Calculated properties

compound, space group, system, theory, remark, result
"initially bare β-Si3N4(10-10), then modified (2 N replaced by 3 O: 0.8 per nm²)", -, "recoil ejection of O from the surface, kick along the outward normal to the O atom, which has 2 O-Si bonds to the surface and is outermost, 1.32 nm² cell at 0 K", r²SCAN, not checked against measurements, frozen-atom removal energy (to take neutral O far away with every atom frozen) 8.38 eV
a-GeSe2, -, "reaction Se-Se + CH3OH → Se-OCH3 + H-Se of one molecule with one Se-Se bond, chosen typical bond 2.35 Å, attacked Se 1×Se + 1×Ge, leaving Se 1×Se + 1×Ge at 100° to the bond", r2SCAN+rVV10, this method missed its lab check on reaction energies; a learned potential made the glass, "reaction energy (from the free gas and the empty glass, negative if favourable) 1.08 eV"
bare AlAs(001)-c(4×4)β, -, "reaction As4(g) → As4* (adsorption of a growth species), A_cell = 1.28 nm²", RPBE//r2SCAN+rVV10, not checked against measurements, adsorption energy (negative if bound) 0.25 eV
F_i near the a-Al2O3/a-InGaZn4O7 interface, -, "0.1 Å from interface 1 in a-Al2O3, coordinated by 1 Al and 1 Zn in the +1 charge state and by 2 Al in the -1 charge state", HISS, one site in one model; includes a wider rearrangement of the stack; involves a charge at which the stack's own anions bond to each other; the defect moves or rebonds away from this site; not converged with the cell's size; the same calculation in HSE06 missed its lab check, transition level above valence band of amorphous InGaZn4O7 (+1/-1) 1.25 eV
bare α-Al2O3(0001), -, "O atom (bonded to C and Ti, and to Al of the surface; one of 3 alike) of intact adsorbed Ti(OMe)4, coverage 0.73 per nm²", HSE06 ΔSCF on r2SCAN+rVV10 geometries, not checked against measurements, core-level O 1s binding-energy shift (relative to O bonded to C and Ti in gaseous Ti(OMe)4) 0.58 eV
near-interfacial V_O center in the SiO2 (amorphous)/β-Ga2O3(-201) stack, -, "0.4 Å into the amorphous SiO2 from interface 1, total charge +1, reaction: H in the O vacancy → the vacancy + H on a nearby anion", HISS, one path at one site in one model; an end point may not be fully relaxed; the path dips below its start; the products have a lower arrangement; not checked against measurements, reaction energy (final less initial state) 2.76 eV
In dangling bond (backed by two As and two O) with added H near the interface of Al2O3 on In-terminated InAs(001), -, "1.0 Å from interface 1 into the InAs, whose upper (001) face is cation-terminated and abuts Al2O3", HSE06, one site in one model; shallow levels aren't counted; a lower structure may be missing; a form with H as a separate proton is probably lower, stable charge across the gap of InAs 0.00 e
amorphous indium gallium zinc oxide with an atomic ratio of In:Ga:Zn = 1:1:4, -, "O atom (bonded to 1 In, 1 Ga and 1 Zn at 1.84 to 2.01 Å), no defects, quench #6", r2SCAN with semicore states, "such values missed their lab check; a learned potential made the glass; the sign means little, as η is near 1", quadrupole coupling C_Q of ¹⁷O 5.07 MHz
interstitial H near the interface of GeO2 on Ge(110), -, "2.4 Å into the Ge from interface 2, bonded to 2 Ge at charge +1, bonded to 1 Ge at charge -1", HSE06, one site in one model; this method missed its lab check, transition level above valence band of Ge (+1/-1) 0.43 eV; transition level below conduction band of Ge (+1/-1) 0.23 eV; transition level above valence band of amorphous GeO2 (+1/-1) 3.84 eV; transition level below conduction band of amorphous GeO2 (+1/-1) 1.35 eV
a-GaZnO (Ga:Zn = 1:1), -, "Ga atom (bonded to 5 O; 3.98 Å from the defect) at an O vacancy (charge 0; the missing O was bonded to 1 Ga and 3 Zn; nearest metals Zn at 1.5 Å, Zn at 1.6 Å, Zn at 1.9 Å, Ga at 1.9 Å and Zn at 3.7 Å)", LAK on r2SCAN geometries, such values missed their lab check; a learned potential made the glass, quadrupole coupling C_Q of ⁷¹Ga 18.5 MHz
ZrN (zirconium nitride), Fm-3m, "vacancy-mediated lanthanum diffusion, substitutional on the Zr site, paired with V_Zr", PBEsol on r2SCAN geometries, not checked against measurements; activation energies built on it missed their lab check, migration barrier (in all three dimensions) 4.34 eV; top of the highest hop in which the guest moves (above the lowest guest-vacancy pair) 3.29 eV
interstitial N2 molecule in a-GaZnO with Ga:Zn = 1:2, -, "adjacent to a void, where the charge 0 state is an N2 molecule with one N bound to Zn (2.42 Å) and one bound to no metal, Fermi energy at the conduction band edge, relative to gaseous N2", HSE06, a learned potential made the glass; not checked against measurements; without dispersion; one site in one model, formation energy (charge 0) 0.99 eV
cubic yttrium oxide, Ia-3, "germanium incorporated on the yttrium sublattice neighboring hydrogen at an interstitial site (Ge_Y–H_i), q = +1, S = 1/2, 6-fold coordinated Y site with a mean O–Y distance of 2.28 Å, approximate C1 symmetry", HSE06, this charge is never the stable one, net spin on all the Ge atoms 0.35 electrons; net spin on all the H atoms 0.16 electrons; net spin on all the O atoms 0.47 electrons; net spin on all the Y atoms 0.02 electrons
a-GaZnO (Ga:Zn = 5:1), -, "Ga atom (bonded to 4 O at 1.82 to 1.92 Å), no defects, quench #5", r2SCAN with semicore states, such values missed their lab check; a learned potential made the glass, quadrupole coupling C_Q of ⁷¹Ga 20.0 MHz
reaction Si3H8* → SiH3SiHSiH3* + H* on Si-terminated MnP-type RhSi(011) (axes b < a < c) precovered with 4.4 PF3 per nm², -, slab cell with a surface area of 1.58 nm², rev-vdW-DF2, this method missed its lab check on clean surfaces' barriers, energy of the transition state relative to the gas-phase reactant 0.13 eV
"hydroxylated α-cristobalite SiO2(101) (single silanols, 4.9 OH/nm²)", -, "gain peak (mostly the O-C stretch of CH3 bonded to O) in the infrared difference spectrum (after less before, reacting groups only, field normal to the surface, 20 cm-1 line width) of the step O-HfCl3* + MeOH → O-HfCl2(OMe)* + HCl (earlier: HfCl4 binds at O-H and loses Cl as HCl), 1.6 nm² per periodic cell", r2SCAN+rVV10, such values missed their lab check in r2SCAN+rVV10; the product may have lower forms, harmonic wavenumber 1113 cm-1
heteroepitaxial Si0.5Ge0.5 on Si(001) constrained to the substrate's in-plane lattice constant, -, Ge atom (bonded to 3 Si at 2.41 to 2.56 Å; 2.1 Å from the defect's centre; 0.7 Å into the Si0.5Ge0.5 from the interface) at a Si vacancy (charge 0; 2.1 Å into the Si0.5Ge0.5 from the interface) in a stack, HSE06 ΔSCF, atoms' shifts narrowly missed their lab check; one small model of the interface, core-level Ge 2p binding-energy shift (relative to the mean line inside the Si0.5Ge0.5 without the defect) -0.09 eV
wurtzite ZnO, P63mc, "Ag on Zn's site next to Mg on Zn's site, charge 0, spin 1/2, about C1 symmetry, nucleus: O with 3 Zn at 1.95 to 1.96 Å and 1 Ag at 2.23 Å, 2.23 Å from the atom with the most spin", HSE06, -, principal ¹⁷O hyperfine value (smallest in size) -7.76 MHz; principal ¹⁷O hyperfine value (middle in size) -7.81 MHz; principal ¹⁷O hyperfine value (largest in size) -74.1 MHz; core-polarization part of the isotropic ¹⁷O hyperfine coupling 18.8 MHz
gaseous SiCl3(OMe), -, name: trichloro(methoxy)silane, binary-encounter-Bethe (BEB) theory on Hartree-Fock orbitals with an ωB97M-V threshold, this method missed its lab check, peak total electron-impact ionization cross section 15.0 Å²
a-InGaZnO (In:Ga:Zn = 3:1:2) with one O atom replaced by N, -, "original local environment of the O site: 2 Zn at 1.93 and 2.22 Å, 2 In at 2.17 and 2.26 Å", DD-PBE0, "a learned potential made the glass; not checked against measurements, and a related check on crystals missed; a single hole may be bound too weakly; one site in one model; includes a lasting rearrangement of the glass", transition level below conduction band (+1/0) 0.78 eV; transition level above valence band (+1/0) 2.01 eV
product complex for the gas-phase abstraction reaction Pt(CH3)2(CO)2 + O → Pt(CH2)(CH3)(CO)2 + OH, -, triplet spin state, r2SCAN-D4//ωB97X-D3(BJ), not checked against measurements, enthalpy at 298 K relative to the separated reactants -96.5 kJ/mol
SiH2I2(ads) → SiHI2(ads) + H(ads) over Cp-precovered (1.9 per nm²) Co/Si-terminated CoSi(100), -, slab cell with a surface area of 1.56 nm², optB88-vdW//rev-vdW-DF2, not checked against measurements; it may split as it lands, reaction energy (each species adsorbed separately) 0.08 eV
"H/Ru(0001) (1 ML, fcc hollow)", -, "C atom (in a molecule with no bond to the surface; bonded to 3 C and Ru; one of 2 alike) of intact adsorbed Ru(EtCp)2, at a coverage of 0.99/nm²", r2SCAN ΔSCF on r2SCAN+rVV10 geometries, not checked against measurements, "initial-state part of the C 1s shift (relative to C bonded to 3 C and Ru in gaseous Ru(EtCp)2, after adding the adsorbate-free surface's work function) 0.37 eV"
gas-phase dissociation Htriaz → CH3CHNNNHCH(CH3)2 + CH3, -, "parent molecule: 1,3-diisopropyltriazene", CCSD(T)//ωB97X-D3(BJ), not checked against measurements, bond dissociation energy at 0 K 3.03 eV
COOH on acac-precovered Ir(111) (1.9 acac/nm²), -, "1.61 nm² cell, acac: acetylacetonate", r2SCAN+rVV10//rev-vdW-DF2, the same calculation in rev-vdW-DF2 missed its lab check on clean surfaces; the clean surface's cell may differ in width, change in adsorption energy from the clean surface (positive if weaker) -0.19 eV
"P42/nmc HfO2 containing 6.25 cation% Al, 6.25 cation% Gd and compensating vacancies on 3.12% of O sites", -, "zero external stress, random alloy modelled by one Hf28Al2Gd2O62 SQS", r²SCAN, "not checked against measurements; the tetragonal cell is distorted, and is tetragonal only on average; 4f levels left out", calculated band gap (counting any defect levels) 4.76 eV
quartz-type germanium dioxide, -, "magnesium incorporated on the germanium sublattice (Mg_Ge), N↑ − N↓ equivalent to 4 μB at q = +2 and 3 μB at q = +1, higher-lying local minimum at q = +1", HISS, "it has rearranged away from the named sites; the same atoms are lower as another defect; the spin is unsure; a real capture probably passes through an excited state; from an extrapolated curve; such barriers missed their lab check, and real ones can be far lower", classical capture barrier from the configuration-coordinate curves (electron capture at charge +2) 2.47 eV
hafnon (hafnium silicate), -, "migration of the carbon interstitial, path: the lowest for long-range travel along one line, charge +4", HSE06, a rival form or path lies close; not checked against measurements, lowest principal value of the saddle's elastic dipole less the ground state's orientation average (positive if it expands the crystal) -12.3 eV; middle principal value of the saddle's elastic dipole less the ground state's orientation average (positive if it expands the crystal) 5.4 eV; highest principal value of the saddle's elastic dipole less the ground state's orientation average (positive if it expands the crystal) 11.1 eV
antipolar Pbca-ZrO2 with 12.5% of the host cations replaced by lanthanum and 3.12% of the oxygen sites left vacant to compensate, -, "film constrained in plane to the (111) net of the polar phase, biaxially strained by +2%, own lowest-energy orientation, alloy modeled by one Zr28La4O62 SQS", r2SCAN+rVV10, not checked against measurements, shortest edge of the pseudocubic cell 5.174 Å; middle edge of the pseudocubic cell 5.213 Å; longest edge of the pseudocubic cell 5.309 Å
SiH2(NEt2)2 adsorbed on a free monolayer of WS2, -, "molecular adsorption, coverage 0.72 nm⁻²", r2SCAN+rVV10, -, shortest nonbonded distance from adsorbate H to surface S 2.85 Å; largest change in Si-N bond length on adsorption 0.019 Å
F-terminated monoclinic HfO2(001) (7.6 bridging F/nm²), -, "O atom (in C6H15O3Si; bonded to C and Si, and to Hf of the surface) of reacted Si(OEt)4 (split into C6H15O3Si (on Hf and O) and C2H5O (on Hf)), at a coverage of 0.95/nm²", r2SCAN ΔSCF on r2SCAN+rVV10 geometries, "its lab check passed, but had no case like this; one of several forms of this termination; the surface is metastable, as it has a lower form; other products may be lower", "core-level O 1s binding energy (from the vacuum level of the adsorbate-free surface, calibrated to one measured line) 538.61 eV; core-level O 1s binding-energy shift (relative to the substrate's own line) 2.17 eV; initial-state part of the O 1s shift (relative to the substrate's own line) 1.16 eV; final-state (screening) part of the O 1s shift (relative to the substrate's own line) 1.01 eV"
zinc-blende gallium phosphide, -, "germanium incorporated on the phosphorus sublattice (Ge_P), charge 0, spin 1/2, about C1 symmetry, nucleus: P with 4 Ga at 2.36 to 2.38 Å, 3.89 Å from the atom with the most spin", r2SCAN on HSE06 geometries, sensitive to the k-mesh; the isotropic part lacks core polarization, isotropic ³¹P hyperfine coupling a 37.3 MHz; axial ³¹P hyperfine coupling b (A∥ = a + 2b) 20.6 MHz